Sr2Pt3Au4 (space group Fmmm) / r²SCAN / color coordinate L*: 79 / CIELAB a* (+ red, − green): 1 / colour coordinate b*: 2 / C* value in CIELAB color space: 2
Ba4IrSe (space group C2/m) / r2SCAN+rVV10 / imaginary part of the dielectric constant due to interband transitions at 3 eV: 5.1 / imaginary part of the dielectric constant due to interband transitions at 5 eV: 3.8
ferric titanate (Fe2TiO5) (space group P1) / r2SCAN+U / average Bader volume of Fe: 8.0 Å³ / average Bader volume of Ti: 7.0 Å³ / average Bader volume of O: 13.7 Å³
V4CoRh4 (space group I4/mmm) / r²SCAN / absorption cross section per unit volume of a small sphere in water from 400 to 700 nm: 6.4 μm²/μm³ / absorption cross section per unit volume of a small sphere in water from 700 to 1350 nm: 2.6 μm²/μm³
NiAm6Si2S14 (space group P3) / r²SCAN / formation enthalpy: -1.6 eV/atom
Sm3Co3Ga (space group Cmcm) / r²SCAN / elastic stiffness C11: 130 GPa / elastic stiffness C12: 56.5 GPa / elastic stiffness C13: 55.8 GPa / elastic stiffness C22: 88.5 GPa / elastic stiffness C23: 61.3 GPa / elastic stiffness C33: 103 GPa
TiPt12Sn3 (space group P4/mmm) / r²SCAN / color coordinate L*: 83 / CIELAB a* (+ red, − green): -2 / colour coordinate b*: 1 / C* value in CIELAB color space: 2
Fe5Co4Ge (space group C2/m) / r²SCAN / cell volume per atom: 12 A^3/atom
CdHfO3 (space group Pnma) / r²SCAN / r2SCAN band gap without spin-orbit coupling: 3.10 eV
Sr4Ag2In (space group R-3m) / r²SCAN / absorption cross section per unit volume of a small sphere in water from 400 to 700 nm: 44 μm²/μm³ / absorption cross section per unit volume of a small sphere in water from 700 to 1350 nm: 5.5 μm²/μm³
CuPtAsO6 (space group P-31c) / r²SCAN / Cu local moment: 0.86 μ_B / Pt local moment: 0.18 μ_B / O local moment: 0.14 μ_B
Th6AsSe2S3 (space group C2/m) / r²SCAN / arsenic electric field gradient (V_zz): 0.10 ×10²¹ V/m² / As-site field-gradient asymmetry parameter: 0.57 / As NQCC (absolute value): 0.716 MHz / highest nuclear quadrupole resonance frequency of arsenic: 0.377 MHz / selenium electric field gradient (V_zz): 1.12 ×10²¹ V/m² / Se-site field-gradient asymmetry parameter: 0.07
MgPdCu (space group Cm) / r²SCAN / width of the energy range where the principal components of Re ε differ in sign: 0.00 eV / mean ε2 over 800–2500 nm (interband only, no Drude term): 30
ZrTi2Ni9 (space group R3m) / r²SCAN / real permittivity ε′ at 633 nm: 13 / imaginary dielectric function ε_2(633 nm): 41
NpSnCl6 (space group R-3) / r2SCAN+U / calculated min. direct gap: 1.70 eV / calculated band gap including spin-orbit coupling: 1.47 eV
Fe2RhAl3 (space group P4/mmm) / r²SCAN / bulk resistivity times mean free path along the axis where the product is largest: 32.0 ×10⁻¹⁶ Ω m²